First-principles data

Within PBEsol, a sheet of CdTeMoO6 is found to have a CBM depth below vacuum of 4.8 eV.